Simulation summary

Crystal; Space group; Case; Method; Remark; Result
adsorbed CH2CC on Ir(100); -; -; rev-vdW-DF2; -; "minimum adsorbate–surface C–Ir distance 1.96 angstrom; maximum C-C bond length within the adsorbate 1.43 angstrom; C-H bond length of the adsorbed species 1.09 angstrom"
α-Al2O3; R-3c; Tc on Al's site, charge +1, spin 3/2, about C3 symmetry, nucleus: Al with 6 O at 1.84 to 1.99 Å, 3.56 Å from the atom with the most spin, mean of 3 alike; r2SCAN on HSE06 geometries; -; "aluminum-27 nuclear quadrupole coupling eQV_zz/h 2.59 MHz; local spin population from Voronoi analysis 0.005 electrons"
excess Ti atom in non-crystalline Si3N4; -; q = +2, average of the lowest-energy sites of the cells; r2SCAN; "a learned potential made the glass; the guest binds to a flaw of the glass in some cells; charge or spin leaves the guest in some cells"; "q_Bader(Ti) 1.86 e; total magnetization 1 Bohr magnetons"
H3O⁺-assisted hydrolysis of Ti(OH)F2–OTi(OH)3 (a cluster mimicking TiO2) at the Ti–O bond in water; -; hydrolytic pathway, 1 M etchant, 3 added explicit waters; ωB97M-V/SMD//B3LYP-D4; "this method missed its lab check; the metal has fewer neighbors than in many solids, so may react far more easily than its film; the metal may hold too few waters; ωB97M-V's barriers on metals are below measured ones; forms with a further bridge, which can be much lower, were left out"; "free energy of activation ΔG_act (25 °C, max. rise from reactants or any prior minimum) 47.0 kJ mol⁻¹; log10 of the reaction rate per bond in 1/s from the Eyring equation at 25 °C with 1 M etchant 4.6"
the reaction Si2H6* → SiH3SiH2* + H* on Si-terminated MnP-type RhSi(011) (axes b < a < c) precovered with 12.6 Si per nm²; -; 1.58 nm² cell; harmonic transition-state theory on RPBE//rev-vdW-DF2; the search may have missed a lower arrangement of the layer; "log10(k_rev/s⁻¹) at 300 °C, per site at unit coverages 2.7; log10 of the probability of reaction per surface impingement from the gas at 300 °C -8.6"
amorphous ternary oxide containing gallium and zinc in a mole ratio of 2 to 1; -; Zn atom (bonded to 4 O at 1.93 to 2.04 Å), no defects, quench #8; r2SCAN with semicore states; "such values missed their lab check; a learned potential made the glass"; nuclear quadrupole coupling constant C_Q of ⁶⁷Zn -20.7 MHz
amorphous In-Ga-Zn oxide (In:Ga:Zn = 3:1:2); -; "In atom (bonded to 6 O and 1 H; to 6 O without the defect; 2.35 Å from the defect) at interstitial H (charge -1; as H on metal; nearest metals Ga at 1.7 Å, In at 1.9 Å, In at 2.3 Å, Zn at 3.2 Å and Ga at 3.5 Å)"; LAK on r2SCAN geometries; "such values missed their lab check, which had only other elements; a learned potential made the glass; usually not the lowest form at this charge"; QCC C_Q for In-115 -173 MHz
dissociation of adsorbed SiH3N(CH3)2 into adsorbed N(CH3)2 and SiH3 on the Si-terminated (112) surface of tetragonal WSi2 carrying 14.5 Si adatoms per nm²; -; simulation cell of 1.24 nm² in the surface plane; rev-vdW-DF2; "this method missed its lab check on clean surfaces' barriers; the search may have missed a lower arrangement of the layer"; "reaction barrier measured from the adsorbed reactant 0.49 eV; transition-state energy referenced to the vapor-phase reactant -0.66 eV; ΔΔE_TS (covered − clean, each vs. gas phase) 0.05 eV"